Calculated properties

| compound | case | functional | remark | reaction energy (each species adsorbed separately) [eV] |
|---|---|---|---|---|
| reaction Cu(hfac)2* → Cu(hfac)* + hfac* on Al/Cu-terminated η2-CuAl(001) (axes b < c < a) | hfac: hexafluoroacetylacetonate | RPBE//rev-vdW-DF2 | this method puts whole depositions too far uphill | -1.23 |
| the reaction AlH2(hfac)* → AlH(hfac)* + H* on Cu(111) | hfac: hexafluoroacetylacetonate | r²SCAN+rVV10//rev-vdW-DF2 | this method puts whole depositions too far uphill; a bond is so stretched that an adsorbate may be little more than its pieces | -0.29 |